DFT results

Formula & Space group & Functional & Remark & Result \\
\hline
As2 O7 Zn2 & P-1 & DFT-PBEsol & - & hole conductivity effective mass (directional harmonic mean) 2.614 m_e \\
Cu4Sb4SeS3Te4 & Pm & rev-vdW-DF2 & doubtful: the gap is so narrow that the bands may be inverted & hole conductivity effective mass (directional harmonic mean) 0.155 m_e \\
Hf1 Mg3 N6 Ti2 & C2/m & DFT (r2SCAN) & - & hole conductivity effective mass (directional harmonic mean) 0.439 m_e; Voigt–Reuss–Hill shear modulus 160.8 GPa; Young's modulus (Voigt–Reuss–Hill average) 385.3 GPa; Poisson's ratio (Hill) 0.198; longitudinal wave speed cL in a polycrystal 8.559 km/s; shear sound speed (polycrystalline) 5.254 km/s \\
Pb4 Sn1 Te5 & Immm & DFT (r2SCAN) & doubtful & hole conductivity effective mass (directional harmonic mean) 0.097 m_e \\
ordered Rb0.6Li0.4I & Immm & DFT (r2SCAN) & - & hole conductivity effective mass (directional harmonic mean) 0.972 m_e \\
Be1 S2 Zn1 & Cm & BEEF-vdW & - & hole conductivity effective mass (directional harmonic mean) 0.515 m_e \\
Nb2 O11 W2 & R-3m & rVV10 & doubtful & hole conductivity effective mass (directional harmonic mean) 2.611 m_e \\
CsClF6 & R-3 & DFT (LDA) & - & hole conductivity effective mass (directional harmonic mean) 2.574 m_e \\
Cl2 F1 Rb1 & Cm & DFT (r2SCAN) & doubtful & hole conductivity effective mass (directional harmonic mean) 4.430 m_e \\
Ag1 In1 Mg1 Se3 & Cm & optB88-vdW & doubtful: the gap is so narrow that the bands may be inverted & hole conductivity effective mass (directional harmonic mean) 0.865 m_e \\
ordered FeAsSb0.25P0.75 & Cm & DFT (r2SCAN) & - & hole conductivity effective mass (directional harmonic mean) 1.958 m_e; formation energy referenced to the P2/m phases of FeAsP and FeAsSb -5.416 meV atom⁻¹ \\
ordered AgAl0.5Ga0.5Se2 & Pc & DFT-PBEsol & - & hole conductivity effective mass (directional harmonic mean) 0.258 m_e; formation energy referenced to the Pna21 phases of AgAlSe2 and AgGaSe2 1.323 meV atom⁻¹ \\
ordered Cd0.2Zn0.8O & I-4 & N12 & - & hole conductivity effective mass (directional harmonic mean) 0.432 m_e; median optical transition energy 6.014 eV \\
K3NaO2 & P-3m1 & hybrid DFT (HSE06) & doubtful & hole conductivity effective mass (directional harmonic mean) 5.994 m_e \\
Al2 As1 B1 P2 & I-4m2 & r2SCAN+D4+SOC & - & hole conductivity effective mass (directional harmonic mean) 0.301 m_e \\
TlAsSe3 & P21 & DFT-PBEsol & - & hole conductivity effective mass (directional harmonic mean) 0.602 m_e; Voigt–Reuss–Hill shear modulus 7.05 GPa; Young's modulus (Voigt–Reuss–Hill average) 18.96 GPa; Poisson's ratio (Hill) 0.345; longitudinal wave speed cL in a polycrystal 2.196 km/s \\